Computed values

Zr4Nb2C3N3 (C2/m), Bi substituting for Zr, 1 in 12 by r2SCAN -> energy of substitution 7.73 eV